DFT results

C₁₄H₂₆MgO₂₀S₂ (P1̄, #2) was studied in r2SCAN+rVV10, where its electrons per atom (filled shells, H 1s) equals 0.4, its band centre from the valence band top (filled shells, H 1s) equals -7.08 eV, its electrons per atom (filled shells, C 2p) equals 2.7, its band centre from the valence band top (filled shells, C 2p) equals -5.18 eV, its electrons per atom (filled shells, O 2p) equals 4.9 and its band centre from the valence band top (filled shells, O 2p) equals -4.22 eV.
C₂₄H₁₂Cl₄O₈S₈ (C2/m, #12) was studied in r2SCAN+rVV10, where its electrons per atom (filled shells, C 2p) equals 2.5, its band centre from the valence band top (filled shells, C 2p) equals -6.16 eV, its electrons per atom (filled shells, H 1s) equals 0.5, its band centre from the valence band top (filled shells, H 1s) equals -8.04 eV, its electrons per atom (filled shells, O 2p) equals 4.7 and its band centre from the valence band top (filled shells, O 2p) equals -4.88 eV.